W-for-Ta substitution in amorphous Cu<sub>50</sub>Ta<sub>50</sub>, unweighted average over sites by RPBE on r2SCAN geometries (remark: not checked against measurements; a learned potential made the glass; some hops don't start from their lowest state; only 2 sites gave a value; sites were chosen for an easy hop of the host's atom) → binding energy to a neighbouring Ta vacancy (positive if they attract) -0.34 eV, barrier to hop into a neighbouring Ta vacancy 0.71 eV
Ir-for-Ta substitution in amorphous Ta<sub>2</sub>N, unweighted average over sites by PBEsol on r2SCAN geometries (remark: not checked against measurements; a learned potential made the glass; some hops don't start from their lowest state; some hops differ from the host atom's; only 2 sites gave a value; sites were chosen for an easy hop of the host's atom) → binding energy to a neighbouring Ta vacancy (positive if they attract) 0.38 eV
Al-for-Ta substitution in amorphous Ta<sub>40</sub>W<sub>35</sub>Si<sub>25</sub>, unweighted average over sites by RPBE on r2SCAN geometries (remark: not checked against measurements; a learned potential made the glass; only 2 sites gave a value; sites were chosen for an easy hop of the host's atom) → binding energy to a neighbouring Ta vacancy (positive if they attract) 0.06 eV, barrier to hop into a neighbouring Ta vacancy 0.08 eV, activation energy of the vacancy hop relative to Ta's own (barrier difference less binding) -0.82 eV
Si-for-Ta substitution in amorphous TaN, unweighted average over sites by RPBE on r2SCAN geometries (remark: not checked against measurements; a learned potential made the glass; some hops don't start from their lowest state; sites were chosen for an easy hop of the host's atom) → binding energy to a neighbouring Ta vacancy (positive if they attract) 0.18 eV, barrier to hop into a neighbouring Ta vacancy 0.58 eV, activation energy of the vacancy hop relative to Ta's own (barrier difference less binding) -1.13 eV